Computed values

compound, symmetry, theory, result
Ti6O, "Cmmm, No. 65", DFT (r2SCAN), interband ε2 (0.5 eV) 50; interband ε2 (0.75 eV) 38; interband ε2 (1 eV) 34; interband ε2 (1.25 eV) 30; interband ε2 (1.5 eV) 29; interband ε2 (2 eV) 30
Ti2NbB6, "P6/mmm, No. 191", DFT (r2SCAN), interband ε2 (3 eV) 14; interband ε2 (5 eV) 9.9
FeNi5Al4, P4/mmm, DFT (r2SCAN), interband ε2 (0.5 eV) 48; interband ε2 (0.75 eV) 26; interband ε2 (1 eV) 22; interband ε2 (1.25 eV) 13; interband ε2 (1.5 eV) 10; interband ε2 (2 eV) 9.8
Mo4SnGeC2, P-6m2, DFT (r2SCAN), interband ε2 (0.5 eV) 100; interband ε2 (0.75 eV) 54; interband ε2 (1 eV) 34; interband ε2 (1.25 eV) 28; interband ε2 (1.5 eV) 36; interband ε2 (2 eV) 21
Ca2Ni, "C2/m, No. 12", r2SCAN+rVV10, interband ε2 (3 eV) 6.0; interband ε2 (5 eV) 2.0
Zr2Rh2Ge, "C2/c, No. 15", DFT (r2SCAN), interband ε2 (0.5 eV) 74; interband ε2 (0.75 eV) 52; interband ε2 (1 eV) 42; interband ε2 (1.25 eV) 33; interband ε2 (1.5 eV) 30; interband ε2 (2 eV) 24
Ba2Ni5Zn12, "R-3m, No. 166", DFT (r2SCAN), interband ε2 (3 eV) 16; interband ε2 (5 eV) 5.4
Mg2Au8Zn, "Immm, No. 71", DFT (r2SCAN), interband ε2 (0.5 eV) 153; interband ε2 (0.75 eV) 73; interband ε2 (1 eV) 50; interband ε2 (1.25 eV) 39; interband ε2 (1.5 eV) 21; interband ε2 (2 eV) 8.4
La3Zn2Al9, Immm, DFT (r2SCAN), interband ε2 (3 eV) 17; interband ε2 (5 eV) 7.0
PdTe2, Cmce, r2SCAN+rVV10, interband ε2 (0.5 eV) 69; interband ε2 (0.75 eV) 49; interband ε2 (1 eV) 38; interband ε2 (1.25 eV) 34; interband ε2 (1.5 eV) 33; interband ε2 (2 eV) 23
SrCa2GaN, "P4/mmm, No. 123", r2SCAN+rVV10, interband ε2 (0.5 eV) 16; interband ε2 (0.75 eV) 8.3; interband ε2 (1 eV) 7.3; interband ε2 (1.25 eV) 11; interband ε2 (1.5 eV) 7.3; interband ε2 (2 eV) 5.1
LiFeP, "P4/nmm, No. 129", DFT (r2SCAN), interband ε2 (0.5 eV) 9.0; interband ε2 (0.75 eV) 8.2; interband ε2 (1 eV) 11; interband ε2 (1.25 eV) 17; interband ε2 (1.5 eV) 19; interband ε2 (2 eV) 15
RhGa2Ge, "Cmcm, No. 63", DFT (r2SCAN), interband ε2 (0.5 eV) 21; interband ε2 (0.75 eV) 28; interband ε2 (1 eV) 38; interband ε2 (1.25 eV) 40; interband ε2 (1.5 eV) 41; interband ε2 (2 eV) 27
Au6GaSn2, "C2/m, No. 12", DFT (r2SCAN), interband ε2 (0.5 eV) 80; interband ε2 (0.75 eV) 60; interband ε2 (1 eV) 44; interband ε2 (1.25 eV) 38; interband ε2 (1.5 eV) 31; interband ε2 (2 eV) 20
Sr3CaSi8, "R32, No. 155", DFT (r2SCAN), interband ε2 (0.5 eV) 3.6; interband ε2 (0.75 eV) 3.9; interband ε2 (1 eV) 4.4; interband ε2 (1.25 eV) 4.3; interband ε2 (1.5 eV) 12; interband ε2 (2 eV) 25
La4Sb2TeS, Imma, r2SCAN+rVV10, interband ε2 (3 eV) 8.5; interband ε2 (5 eV) 7.6
TaBe, "Cmcm, No. 63", DFT (r2SCAN), interband ε2 (3 eV) 11; interband ε2 (5 eV) 11
La4CuGa3, "P4/mmm, No. 123", DFT (r2SCAN), interband ε2 (3 eV) 9.5; interband ε2 (5 eV) 7.4
Pd7Au, "Fm-3m, No. 225", DFT (r2SCAN), interband ε2 (0.5 eV) 74; interband ε2 (0.75 eV) 46; interband ε2 (1 eV) 37; interband ε2 (1.25 eV) 30; interband ε2 (1.5 eV) 26; interband ε2 (2 eV) 17
ScZr2Rh9, "P4/mmm, No. 123", DFT (r2SCAN), interband ε2 (3 eV) 19; interband ε2 (5 eV) 10
CaNi5Al7, "Imm2, No. 44", DFT (r2SCAN), interband ε2 (3 eV) 15; interband ε2 (5 eV) 9.1
Ca2C2I, P-1, DFT (r2SCAN), interband ε2 (0.5 eV) 14; interband ε2 (0.75 eV) 5.8; interband ε2 (1 eV) 3.8; interband ε2 (1.25 eV) 4.9; interband ε2 (1.5 eV) 3.2; interband ε2 (2 eV) 1.1
Sc2Ru5GaB2, P4/mbm, DFT (r2SCAN), interband ε2 (0.5 eV) 86; interband ε2 (0.75 eV) 51; interband ε2 (1 eV) 45; interband ε2 (1.25 eV) 21; interband ε2 (1.5 eV) 16; interband ε2 (2 eV) 12
Y2AlGe2, Immm, DFT (r2SCAN), interband ε2 (0.5 eV) 33; interband ε2 (0.75 eV) 17; interband ε2 (1 eV) 15; interband ε2 (1.25 eV) 18; interband ε2 (1.5 eV) 19; interband ε2 (2 eV) 17
Y3HfNi8, "R3m, No. 160", DFT (r2SCAN), interband ε2 (0.5 eV) 62; interband ε2 (0.75 eV) 85; interband ε2 (1 eV) 46; interband ε2 (1.25 eV) 36; interband ε2 (1.5 eV) 37; interband ε2 (2 eV) 26
Y2HfZn6, "P6/mmm, No. 191", DFT (r2SCAN), interband ε2 (0.5 eV) 65; interband ε2 (0.75 eV) 34; interband ε2 (1 eV) 20; interband ε2 (1.25 eV) 23; interband ε2 (1.5 eV) 23; interband ε2 (2 eV) 12
MgIr5Al4, "P4/mmm, No. 123", DFT (r2SCAN), interband ε2 (3 eV) 12; interband ε2 (5 eV) 7.6
Sc3Ru3As2P, "P-62m, No. 189", DFT (r2SCAN), interband ε2 (3 eV) 19; interband ε2 (5 eV) 9.1
Hf2Fe3Co, R-3m, DFT (r2SCAN), interband ε2 (0.5 eV) 47; interband ε2 (0.75 eV) 37; interband ε2 (1 eV) 27; interband ε2 (1.25 eV) 31; interband ε2 (1.5 eV) 35; interband ε2 (2 eV) 30
Sc3Au4Al7, "C2/m, No. 12", DFT (r2SCAN), interband ε2 (0.5 eV) 66; interband ε2 (0.75 eV) 52; interband ε2 (1 eV) 44; interband ε2 (1.25 eV) 35; interband ε2 (1.5 eV) 29; interband ε2 (2 eV) 20
Pd8Cu2Ga, "C2/m, No. 12", DFT (r2SCAN), interband ε2 (3 eV) 11; interband ε2 (5 eV) 5.6
VFeRu2, "Fm-3m, No. 225", DFT (r2SCAN), interband ε2 (0.5 eV) 28; interband ε2 (0.75 eV) 31; interband ε2 (1 eV) 39; interband ε2 (1.25 eV) 68; interband ε2 (1.5 eV) 44; interband ε2 (2 eV) 43